TM predicts that B1 tin monocarbide (remark: doubtful: it includes the strain energy of another functional's geometry) has an energy of formation of 1.0 eV per atom.
PBEsol predicts that Y$_3$In$_3$ZrTe$_8$ (R$\bar{3}$m, No. 166) has an energy of formation of -0.9 eV per atom.
HSE06 gives Ba$_3$La$_6$CoCu$_2$ (P$\bar{3}$1m, No. 162) (P$\bar{3}$1m ordering, 33% unlike pairs) (remark: doubtful: it includes the strain energy of another functional's geometry) an energy of formation of 0.1 eV per atom.
PET-OMAD-S (machine-learned potential) predicts that In$_4$PAsSb$_2$ (Ama2, No. 40) has an energy of formation of -0.1 eV per atom.